First-principles data

| Crystal | Space group | System | Functional | Remark | Result |
|---|---|---|---|---|---|
| AsMg$_{2}$P$_{3}$Sn$_{2}$ | C2 | - | DD-r2SCANH with spin-orbit coupling | - | smallest vertical gap relative to the band gap E$_{g}$, both from DD-r2SCANH 0.00 eV |
| Fe$_{4}$YZr | F$\bar{4}$3m | - | r2SCAN | - | volumetric mass density 7.09 g/cm3; formation energy ΔE$_{cp}$ relative to the most competing phases 34 meV per atom; atomisation energy per atom 4.82 eV/atom; D(E$_{F}$) 0.31 per eV per atom |
| IrNZr$_{3}$ | Cmcm | - | phonons alone in r2SCAN, at 300 K | - | electronic mean free path ℓ at T = 300 K calculated with r²SCAN 4.4 nm |
| Ca4GdSe5 | I4/m, No. 87 | temperature: 300, mass of: Gd, mass: 40.1 | Boltzmann equation in r2SCAN, with Gd's mass set to 40.1 | without scattering by electrons or spins; metallic, and in good metals electrons carry most of the heat; the lattice part leaves out scattering by electrons, so may be too high | r2SCAN lattice thermal conductivity κ$_{lat}$ in the b direction at 300 K from the Boltzmann transport equation with one element's mass altered 15.83 W/mK; r²SCAN Boltzmann transport lattice thermal conductivity κ$_{lat}$ along c at 300 K with an artificial mass for one element 17.61 W/mK |
| LiNiSn$_{2}$ | Fm$\bar{3}$m | - | G₀W₀@r2SCAN | - | hot-electron lifetime at 2 eV (G0W0) 9.4 fs; electron λ$_{inel}$ (2 eV, G₀W₀) 11.2 nm; electron λ$_{inel}$ (5 eV, G₀W₀) 3.0 nm; G0W0 hole lifetime at 2 eV 4.8 fs; inelastic mean free path (IMFP) of 2 eV holes from G₀W₀ 0.8 nm |
| AgAlTe2 | I-42d | - | HSE06 | - | magnetic moment per atom 0.0 μB/atom |
| Al$_{2}$GeN$_{4}$Zn | I$\bar{4}$2m | - | r2SCAN | - | lattice thermal conductivity along the most conductive direction at 300 K (BTE, r2SCAN) 81.78 W/mK |
| Fe$_{13}$Ga$_{3}$ | Pm$\bar{3}$m | - | r2SCAN | - | second-largest principal plasma energy ħω_p as a fraction of the largest 1; solar absorptivity of a planar surface 37 %; T$_{vis}$ (daylight, 10 nm thick film) 25 %; localised surface plasmon Q factor (−ε$_{1}$/ε$_{2}$) for 633 nm light 0.04; reflectance R at λ = 633 nm 51 %; difference in reflectivity between polarization directions at a wavelength of 633 nm 0 points |